Calculated properties

HSE06 run on oxygen-vacancy–fluorine complex near the interface of an amorphous HfO2 film on amorphous Al2O3, 0.1 Å deep in a-Al2O3, measured from interface 1 (remark: one site in one model) finished: net spin moment (charge state +1) = 0.00 μB, length of the F atom's shortest bond, to Al (charge state +1) = 1.909 Å, intrinsic atomic orbital (IAO) charge of the F atom (charge state +1) = -0.49 e
rev-vdW-DF2 run on Ni(cyclo[CCHCHCHCH]) adspecies on the (111) surface of nickel finished: shortest bond from adsorbate Ni to surface Ni = 2.32 Å, shortest bond from adsorbate C to surface Ni = 1.96 Å, Ni-C bond length within the adsorbate = 1.87 Å, longest C-C bond length within the adsorbate = 1.47 Å
LAK on r2SCAN geometries run on monoclinic β polymorph of Ga2O3 (C2/m) with Ga-site La doping (site fraction 4.17%, dopant density 1.6×10²¹/cm³), periodic supercell, dopant charge state q = 0, site next to 6 O, undoped r2SCAN cell parameters, site point group m, SOC not included (remark: not checked against measurements) finished: dopant scattering potential for electrons (rms matrix element times cell volume, between states 0.67 Å⁻¹ apart and 1.21 eV from the band edge) = 44 eV Å³
r2SCAN run on amorphous InGaZnO4 cooled from the melt at 270 K/ps, Ga atom (bonded to 4 O at 1.82 to 1.87 Å), sample 3, generated by quenching, no defect introduced (remark: such values missed their lab check; a learned potential made the glass) finished: quadrupole coupling C_Q of ⁷¹Ga = 8.4 MHz, field-gradient asymmetry η = 0.41
r2SCAN with semicore states run on amorphous In-Ga-Zn oxide (In:Ga:Zn = 1:3:2), O atom (bonded to 1 Ga and 3 Zn at 1.89 to 2.07 Å), defect-free, quenched sample 4 (remark: such values missed their lab check; a learned potential made the glass) finished: quadrupole coupling C_Q of ¹⁷O = -2.05 MHz
ωB97M-V//r2SCAN+rVV10 run on β-ZrF4(-111) surface, reaction Zr* + 4 F* + SiCl4(g) → Zr vacancy + ZrF3Cl(g) + SiFCl3(g) at a top Zr atom (originally bonded to 6 F), 1.80 nm² supercell (remark: r2SCAN+rVV10 missed its lab check on which materials etch) finished: overall reaction energy per atom removed = 2.44 eV
HSE06 (partly with r2SCAN force constants) + T-matrix and Boltzmann transport run on 3C-SiC, point defect Fe_i, q = +2, no scattering by free electrons or holes (remark: the same calculation in r2SCAN missed its lab check on dopants that give free carriers; the defect's scattering is probably a little low; may not be converged in the phonon mesh) finished: threshold defect concentration (lowering the lattice thermal conductivity at 300 K by 10%) = 6.7e+18 cm⁻³, threshold defect concentration (lowering the lattice thermal conductivity at 300 K by 50%) = 9.6e+19 cm⁻³
RPBE run on Si at the Σ9 (221)[1-10] symmetric tilt grain boundary in fcc Ir, one solute atom per 0.89 nm² (remark: only its sign in r2SCAN was checked against measurements) finished: Rice-Wang change in the work of separation per solute atom (negative if embrittling) (solute at its most stable site on either fracture surface) = -0.80 eV
HSE06 (relaxed in HSE06) run on self-trapped holes (a peroxide at charge +2) in amorphous In-Ga-Zn oxide (In:Ga:Zn = 4:1:1), on atoms within a few Å of an O site at the top of the valence band, originally bonded to In at 2.05 Å, In at 2.11 Å, In at 2.15 Å (remark: a learned potential made the glass; not checked against measurements, and a related check on crystals missed; one site in one model) finished: transition level below conduction band (+2/0) = 1.35 eV, transition level below conduction band (+2/+1) = 1.27 eV, transition level below conduction band (+1/0) = 1.44 eV, transition level above valence band (+2/0) = 1.00 eV, transition level above valence band (+2/+1) = 1.08 eV, transition level above valence band (+1/0) = 0.91 eV
r2SCAN+rVV10 on rev-vdW-DF2 geometries run on bare monoclinic WO3(001), ordered monolayer of the sulfonic acid C8H18O3S (R-SO3H → RSO3* + H*, R = octyl, H* on a surface anion), 1.84 molecules per nm², 1 per cell (remark: not checked against measurements; protons moved, so the layer isn't quite the equation's product) finished: reaction energy per molecule (from the uncoated surface and the gas, negative if favourable) = -1.96 eV
HSE06 on r2SCAN geometries run on In-Ga-Zn oxide (amorphous, 4:2:3 metal atomic ratio), In atom (bonded to 5 O and 1 H; to 6 O without the defect; 2.09 Å from the defect) at an O vacancy holding two H (charge +2; as one H on metal and a hydroxyl; the missing O was bonded to 3 In and 1 Zn; nearest metals In at 2.0 Å, Zn at 2.1 Å, In at 2.3 Å, In at 2.7 Å and Ga at 3.1 Å) (remark: such values missed their lab check, which had only other elements; a learned potential made the glass; the sign means little, as η is near 1) finished: quadrupole coupling C_Q of ¹¹⁵In = -112 MHz
ωB97M-V//ωB97X-D3(BJ) run on the gas-phase dissociative ionization e⁻ + GaH2(NiPr2) → GaH(NiPr2) + H⁺ + 2 e⁻ (remark: not checked against measurements) finished: thermochemical threshold energy at 0 K = 16.92 eV
ωB97M-V//ωB97X-D3(BJ) run on the gas-phase dissociative ionization e⁻ + Rh(allyl)(CO) → Rh(CO)⁺ + allyl + 2 e⁻ (remark: not checked against measurements; unsure, as CCSD(T) disagrees) finished: thermochemical threshold energy at 0 K = 10.39 eV
r2SCAN run on HfN (Fm-3m), dissolved Mn, rich limits set by the pure elements or spontaneous vacancies, ignoring other compounds (remark: this method missed its lab check) finished: equilibrium activation energy of diffusion by Hf vacancies, from its most stable site (Hf-rich) = 4.58 eV, equilibrium activation energy of diffusion by N vacancies, from its most stable site (Hf-rich) = 5.20 eV, equilibrium activation energy of diffusion by Hf vacancies, from its most stable site (N-rich) = 3.70 eV, equilibrium activation energy of diffusion by N vacancies, from its most stable site (N-rich) = 7.85 eV
rev-vdW-DF2 run on Al(iPr-amd)(CH3)2 adsorbed on Al/Ni-terminated NiAl(110), iPr-amd: N,N'-diisopropylacetamidinate finished: zero-point energy change on adsorption = 0 eV, net Bader charge on the adsorbate = -0.10 e, work function change on adsorption (one adsorbate per 1.64 nm²) = -0.11 eV, highest harmonic wavenumber of the adsorbate = 3029 cm-1
HSE06-D3(BJ)//r2SCAN+rVV10 run on amorphous TiO2 with 4.1 OH per nm², reaction [C5H7O2]* + HfCl4 → Cl* + [C5H7O2]HfCl3* at a full inhibitor layer of acetylacetone (enol) (bound by Hacac + OH* → C5H7O2* + H2O; 2.0 per nm²), 1.46 nm² cell (remark: not checked against measurements; a higher saddle may lie on the way; one patch of a glass that a learned potential made) finished: transition-state energy (relative to the separated reactants) = -0.89 eV, activation barrier (from the adsorbed state) = 1.28 eV